{"compound": "Mn2NbSn", "space_group": "Fm-3m", "method": "r2SCAN+rVV10", "volumetric mass density [g/cc]": 8.15, "energy above the lowest-energy combination of other phases [meV per atom]": -12, "cohesive energy (E_coh) [eV per atom]": 4.44, "electronic density of states at the Fermi level N(EF) [per eV per atom]": 0.38}
{"compound": "Ga2TeSe2", "space_group": "I41md", "method": "r2SCAN+rVV10", "volumetric mass density [g/cc]": 4.98, "energy above the lowest-energy combination of other phases [meV per atom]": -10, "cohesive energy (E_coh) [eV per atom]": 3.38}
{"compound": "CaAuSF", "space_group": "Cmme", "method": "r2SCAN", "volumetric mass density [g/cc]": 6.72, "energy above the lowest-energy combination of other phases [meV per atom]": 59, "cohesive energy (E_coh) [eV per atom]": 4.52}
{"compound": "Cr2Cu5Ga3", "space_group": "P21/m", "method": "r2SCAN", "volumetric mass density [g/cc]": 8.07, "energy above the lowest-energy combination of other phases [meV per atom]": 20, "cohesive energy (E_coh) [eV per atom]": 3.58}
{"compound": "VRu4Si3", "space_group": "Im-3m", "method": "r2SCAN", "volumetric mass density [g/cc]": 8.93, "energy above the lowest-energy combination of other phases [meV per atom]": 9, "cohesive energy (E_coh) [eV per atom]": 6.13, "electronic density of states at the Fermi level N(EF) [per eV per atom]": 0.36}
{"compound": "Al2SeF4", "space_group": "P2/m", "method": "r2SCAN+rVV10", "volumetric mass density [g/cc]": 3.33, "energy above the lowest-energy combination of other phases [meV per atom]": 45, "cohesive energy (E_coh) [eV per atom]": 5.13}
{"compound": "CuHgO2", "space_group": "P21/c", "method": "r2SCAN+rVV10", "volumetric mass density [g/cc]": 9.68, "cohesive energy (E_coh) [eV per atom]": 3.23}
{"compound": "NiPd2O3", "space_group": "Ama2", "method": "r2SCAN+U", "volumetric mass density [g/cc]": 7.39, "energy above the lowest-energy combination of other phases [meV per atom]": 45}
{"compound": "MnRh3Sb4", "space_group": "Pmc21", "method": "r2SCAN+rVV10", "volumetric mass density [g/cc]": 8.98, "energy above the lowest-energy combination of other phases [meV per atom]": 83, "cohesive energy (E_coh) [eV per atom]": 4.45, "electronic density of states at the Fermi level N(EF) [per eV per atom]": 0.42}
{"compound": "MgGe2O5", "space_group": "P-1", "system": "ISPIN = 1", "method": "r2SCAN+U", "volumetric mass density [g/cc]": 5.11}
{"compound": "In2Te3", "space_group": "C2/m", "system": "ISPIN = 1", "experiment": "In2Te3 (F-43m): density 5.8 g/cm³, cohesive energy 2.72 eV per atom (heats of formation)", "method": "r2SCAN+rVV10", "volumetric mass density [g/cc]": 5.57, "cohesive energy (E_coh) [eV per atom]": 2.94}
{"compound": "CaLaO2", "space_group": "I41/amd", "method": "r2SCAN", "volumetric mass density [g/cc]": 5.62, "energy above the lowest-energy combination of other phases [meV per atom]": 120, "cohesive energy (E_coh) [eV per atom]": 5.95, "electronic density of states at the Fermi level N(EF) [per eV per atom]": 0.31}